Calculated properties

Formula; Symmetry; System; Theory; r²SCAN minimum phonon wavenumber (q = 0 optical modes and cell-doubling modes) [1/cm]
Ba1 S8; C2; element: Ba; r2SCAN; 16